DFT (r2SCAN) predicts that AgAu3Si4P4 (P63mc) has a modulus of rigidity of 40 GPa and a modulus of elasticity of 103 GPa.

DFT (r2SCAN) gives LiVO3 (No. 161) a modulus of rigidity of 46 GPa and a modulus of elasticity of 121 GPa.

r2SCAN+rVV10 gives ordered Ge0.5Si0.5N (No. 156) a modulus of rigidity of 46 GPa and a modulus of elasticity of 118 GPa.

DFT (r2SCAN) gives PdPtAl4 (No. 123) a modulus of rigidity of 41 GPa and a modulus of elasticity of 112 GPa.

DFT (r2SCAN) predicts that BaTa2Si4O14 (No. 35) has a modulus of rigidity of 64 GPa and a modulus of elasticity of 164 GPa.

r2SCAN+U gives KFe3Ti3NbO12 (No. 146) a modulus of rigidity of 92 GPa and a modulus of elasticity of 238 GPa.

DFT (PBEsol) predicts that CuTe2 (Pnma) has a modulus of rigidity of 25 GPa and a modulus of elasticity of 66 GPa.

DFT (r2SCAN) predicts that ordered PtSe0.25S0.75 (No. 121) has a modulus of rigidity of 32 GPa and a modulus of elasticity of 90 GPa.

DFT (r2SCAN) gives MgScS2 (No. 166) a modulus of rigidity of 59 GPa and a modulus of elasticity of 146 GPa.

DFT (PBEsol) gives TaNi2B2 (No. 139) a modulus of rigidity of 181 GPa and a modulus of elasticity of 452 GPa.

DFT (r2SCAN) gives Sc3Rh4In (Im-3m) a modulus of rigidity of 64 GPa and a modulus of elasticity of 169 GPa.

DFT (r2SCAN) gives Nb10C7 (No. 12) a modulus of rigidity of 137 GPa and a modulus of elasticity of 345 GPa.

DFT (r2SCAN) gives Be3CoSe4 (No. 215) a modulus of rigidity of 45 GPa and a modulus of elasticity of 113 GPa.

r2SCAN+rVV10 gives Ag2HgCl4 (No. 65) a modulus of rigidity of 9 GPa and a modulus of elasticity of 25 GPa.

r2SCAN+rVV10 predicts that B2AsP (No. 115) has a modulus of rigidity of 154 GPa and a modulus of elasticity of 349 GPa.

DFT (PBEsol) gives B33 ZrNi (Cmcm) a modulus of rigidity of 38 GPa and a modulus of elasticity of 106 GPa.

DFT (r2SCAN) gives BaMgThTiO6 (No. 7) a modulus of rigidity of 76 GPa and a modulus of elasticity of 194 GPa.

DFT (r2SCAN) predicts that RaIn4Se7 (No. 7) has a modulus of rigidity of 10 GPa and a modulus of elasticity of 27 GPa.

DFT (r2SCAN) gives Ba2MgTe3 (No. 62) a modulus of rigidity of 17 GPa and a modulus of elasticity of 44 GPa.

r2SCAN+rVV10 predicts that RhBi3 (No. 62) has a modulus of rigidity of 18 GPa and a modulus of elasticity of 48 GPa.

DFT (PBEsol) predicts that Ca2Y3N4 (R-3m) has a modulus of rigidity of 33 GPa and a modulus of elasticity of 87 GPa.

r2SCAN+rVV10 gives ScZrN2 (No. 194) a modulus of rigidity of 161 GPa and a modulus of elasticity of 395 GPa.

DFT (r2SCAN) gives Na3Al3Te2O12 (No. 230) a modulus of rigidity of 74.3 GPa and a modulus of elasticity of 186 GPa.

DFT (PBEsol) predicts that Y2CrN3 (Immm) has a modulus of rigidity of 121 GPa and a modulus of elasticity of 299 GPa.